interstitial B at the Σ5 (210)[001] symmetric tilt grain boundary in CsCl-type NiAl, uniaxial tensile strain along the GB normal at 0 K with fixed transverse dimensions, one boron atom per 0.37 nm² of GB, bicrystal of 88 sites, 5.7 Å wide at its narrowest, 14 Å between GBs by r²SCAN (remark: not checked against measurements; too small to tell from the scatter between runs) → ideal tensile strength change Δσ<sub>max</sub>/σ<sub>max</sub>(clean GB) 1.0 %